Computed values

compound & space group & functional & net magnetic moment [μB/atom] \\
\hline
Ni6Ag3Cd2In13 & Amm2 & r²SCAN & 0.00 \\